Calculated properties

* the aqueous cleavage of the Si-Sn bond of SiH3-SnH3 (a cluster model of SiGeSn) by F⁻, 3 further explicit waters, etchant at 1 mol/L, associative path: ωB97M-V/C-PCM//B3LYP-D4 (remark: this method missed its lab check) activation free energy at 25 °C (largest rise from the reactants or any earlier minimum) 49.3 kJ mol⁻¹, log10 of the pseudo-first-order Eyring rate constant per bond in s⁻¹ at 25 °C and 1 mol/L etchant 4.2
* gaseous Zn(OH), name: hydroxozinc: ωB97X-D3(BJ) d(Zn–O) 1.822 angstrom
* clean (110) surface of RuAl, surface Al atom (bonded to 6 Ru and 3 Al, and to F of the adsorbate; level with the adsorbate-free surface's top heavy atom) beside reacted ClF3 (split into Cl (on Al and Ru), F (on Al and Ru) and 2 × F (on Al)), at a coverage of 1.00/nm²: RPBE ΔSCF on r²SCAN+rVV10 geometries (remark: its lab check passed, but had no case like this; its calibration, in a metal, may not carry over; other products may be lower) Al 2p3/2 core-level binding energy (CLBE, Fermi-level reference, aligned to one measured peak) 72.35 eV
* amorphous InGaZnO₄ generated with a cooling rate of 270 K/ps, nearest metal to an H on metal at an O vacancy holding one H (charge +1): LAK ΔSCF on r²SCAN geometries (remark: not checked against measurements; a learned potential made the glass; without the cell's charged background, about 0.2 eV higher per unit of positive charge; some sites include a lasting rearrangement of the glass) lower end of the range of Zn 2p binding-energy shifts ΔEb at 8 Zn sites (zero at the Zn mean of the film without defects) -0.22 eV, XPS binding-energy shift of Zn 2p from the zinc average in the defect-free film (highest value among 8 sites where the probed atom is Zn) 0.88 eV
* distorted, bare (100) slab of cubic TaN, Si atom (in C3H10NSi; bonded to N and 3 C) of reacted SiMe3(NHSiMe3) (split into C3H10NSi (on Ta) and C3H9Si (on Ta)), at a coverage of 0.65/nm²: r²SCAN ΔSCF on r²SCAN+rVV10 geometries (remark: its lab check passed, but had no case like this; the thin slab distorts; the surface is metastable, as it has a lower form; the slab is probably too thin, so it may be 0.4 eV off; other products may be lower) Si 2p3/2 core-level binding energy (CLBE, Fermi-level reference, aligned to one measured peak) 101.16 eV
* Ru/Si-terminated CsCl-type RuSi(110) with one Ru atom replaced by As at a depth of 2.2 Å: rev-vdW-DF2 (remark: metastable, as a structure with a displaced host atom lies lower) vertical offset of As above the highest atoms of the clean substrate -1.80 angstrom, off-center displacement of As 0.43 angstrom, shortest As–Ru distance 2.53 angstrom, shortest As–Si distance 2.62 angstrom, QTAIM charge of As -0.11 e, largest host-lattice atomic displacement u_max 0.54 angstrom
* dissociation of adsorbed CH₂CH(C)O into adsorbed CHCH(C)O and H on Rh(211): rev-vdW-DF2 (remark: this method missed its lab check) energy barrier for the surface reaction from the adsorbed initial state 0.94 eV
* electron-induced loss of a singly charged chlorine cation from gas-phase IrCl₂(NH₂) leaving neutral IrCl(NH₂) and 2 free electrons: PBE0-D3(BJ)//ωB97X-D3(BJ) (remark: not checked against measurements; includes a large, rough spin-orbit shift; a ground state's spin is unsure) minimum energy thermochemically required for the reaction at 0 K 16.22 eV
* monoclinic HfO2 (P21/c), vacancy on Hf's site, charge -4, no free-carrier scattering, 1e20 defects/cm³: r²SCAN + T-matrix and Boltzmann transport (remark: this method missed its lab check on dopants that give free carriers; the defect's scattering is probably a little low; the change in the bonds probably reaches beyond the atoms calculated; the host's anharmonic force constants fit less well than usual; a lower structure may have been missed; this charge state may not be the stable one) mean defect-induced phonon scattering rate at 1.5 THz 29 ns⁻¹, mean defect-induced phonon scattering rate at 2 THz 110 ns⁻¹, mean defect-induced phonon scattering rate at 3 THz 140 ns⁻¹, mean defect-induced phonon scattering rate at 4 THz 120 ns⁻¹, mean defect-induced phonon scattering rate at 6 THz 150 ns⁻¹, mean defect-induced phonon scattering rate at 8 THz 160 ns⁻¹
* gas-phase reaction Sc(Me-amd)Cp2 → ScCp2 + Me-amd, Me-amd: N,N'-dimethylacetamidinate: a collision-limit estimate on PBE0-D3(BJ) with Lindemann falloff (remark: not checked against measurements) log k upper limit (base 10, k in s⁻¹) at 300 °C and 100 Pa N₂ -17.7
* a-InGaZnO (In:Ga:Zn = 2:1:1), Ga atom (neighbours O at 1.81, 1.81 and 1.85 Å; nearest metal Zn at 2.62 Å; 2.45 Å from the defect) with the most spin in its sphere at an O vacancy holding one H (charge 0; as H on metal; the missing O was bonded to 3 In and 1 Ga; nearest metals In at 1.8 Å, In at 2.4 Å, Ga at 2.5 Å, In at 3.5 Å and In at 3.6 Å): LAK on r²SCAN geometries (remark: not checked against measurements; a learned potential made the glass; the isotropic part lacks core polarization; this form is never the stable one in HSE06) Fermi contact term of the ⁶⁹Ga nucleus 992 MHz, ⁶⁹Ga principal HFCC (smallest in magnitude) 923 MHz, ⁶⁹Ga hyperfine tensor eigenvalue of second-largest magnitude 924 MHz, principal value of A(⁶⁹Ga) with the largest magnitude 1127 MHz
* clean Ru(0001) surface, reaction RuO4 → RuO3* + O* at a full inhibitor layer of methanethiol (bound by MeSH → CH3S* + ½ H2; 6.3 per nm²), surface cell area 1.57 nm²: r²SCAN+rVV10 (remark: an unconfirmed saddle; other bonds change too; the inhibitors move aside, over an unknown barrier) Bader charge of the reacting O atom at the transition state -0.90 e
* 4H-silicon carbide, V_C–B_Si, C on h and Si on k, m = 0 μB at charge +1, m = 1 μB at charge 0, q = +1 in a metastable configuration: HISS mass-weighted displacement ΔQ between charge states +1 and 0 1.57 amu^½ Å, largest atomic displacement between the +1 and 0 charge states 0.17 angstrom
* Si(CF₃)Cl⁻ formation by gas-phase elimination of atomic Cl from Si(CF₃)Cl₂⁻: ωB97M-V//ωB97X-D3(BJ) (remark: not checked against measurements) D(0 K) 4.62 eV
* InP (space group F-43m) doped with 7.3×10²⁰ cm⁻³ Cd occupying 3.7% of the In sublattice, periodically arranged neutral impurities, cell dimensions from r2SCAN+rVV10 for the undoped crystal, no spin-orbit interaction: HSE06 on r²SCAN geometries (remark: not checked against measurements) E_VBM − EF of the pure host at equal hole concentration with a homogeneous compensating background charge 0.211 eV
* Rh(acac)2 adsorbed on Al/Rh-terminated RhAl(110), acac: acetylacetonate: rev-vdW-DF2 (remark: this method missed its lab check) formation energy referenced to solid Rh and gas-phase CH₄, H₂O and H₂ 9.21 eV
* one Mn atom on substrate-free graphene with a hexagonal six-atom vacancy whose 6 undercoordinated edge atoms are exchanged for O: RPBE on r²SCAN+rVV10 geometries (remark: not checked against measurements) permeation barrier across the sheet, referenced to the landing site 1.05 eV
* gas-phase formation of TiHBr₃ and SiBr(CH₃)₃ from TiBr₄ and SiH(CH₃)₃ via ligand exchange: transition-state theory with Eckart tunneling on ωB97M-V//ωB97X-D3(BJ) (remark: not checked against measurements) log10(k∞/k_coll) at 100 °C -18.2, log10(k∞/k_coll) at 200 °C -15.5, log10(k∞/k_coll) at 300 °C -13.7, log10(k∞/k_coll) at 400 °C -12.4
* layered hexagonal (held flat) Al0.75Sc0.25N with Ca on 2.08% of the cation sites and Hf on 2.08% of the cation sites, stress-free, one quasi-random Al34Sc12HfCaN48 cell: DFT (r2SCAN) (remark: not checked against measurements) a lattice parameter 3.421 angstrom, cell length c 4.290 angstrom
* Cl-loss channel forming TiF⁻ in DEA to gaseous TiFCl: ωB97M-V//ωB97X-D3(BJ) (remark: not checked against measurements) minimum energy thermochemically required for the reaction at 0 K 4.00 eV
* missing Si atom close to the HfO₂/Si(001) heterointerface, 4.6 Å inside the Si from Si/HfO₂ interface 1 (top (001) face of Si), site with 4 bonds to Si: TASK (remark: one site in one model; one charge is only metastable; the defect moves or rebonds away from this site; not converged with the cell's size; the same calculation in HSE06 missed its lab check) energy of the -1/-2 charge transition level above the valence-band maximum of silicon 1.12 eV
* am-Al₂O₃ with a surface OH concentration of 7.2 per nm², O atom (bonded to C, and to Al of the surface) of intact adsorbed MeCHO, at a coverage of 0.90/nm²: r²SCAN ΔSCF on r²SCAN+rVV10 geometries (remark: not checked against measurements; one small patch, and a learned potential made the glass; the surface is metastable, as it has a lower form; at best metastable, as a reacted form is lower; less sure, as electrons probably drifted into a level that the hole pulls down) core-level O 1s binding-energy shift (relative to O bonded to C in gaseous MeCHO) 0.40 eV, final-state (screening) part of the O 1s shift (relative to O bonded to C in gaseous MeCHO) -1.42 eV
* amorphous ZrO2 on amorphous SiO2, O atom (bonded to 1 Si at 1.62 Å and 2 Zr at 2.18 to 2.23 Å; 0.6 Å into the amorphous SiO2 from the interface) in a stack: HSE06 ΔSCF (remark: atoms' shifts narrowly missed their lab check; one small model of the interface; includes this model's interface dipole) oxygen 1s binding energy minus its average over the interior of the amorphous ZrO₂ layer 0.89 eV
* the aqueous cleavage of the Si-N bond of SiF3-NHSiH3 (a cluster model of silicon nitride) by OH⁻, 3 further explicit waters, etchant at 1 mol/L, an alternative to the lowest path found, associative path: LC-ωPBE-D3(BJ)/SMD//B3LYP-D4 (remark: this method missed its lab check; ωB97M-V's Si-N barriers are far below those from measured etch rates) activation free energy at 25 °C (largest rise from the reactants or any earlier minimum) 62.4 kJ mol⁻¹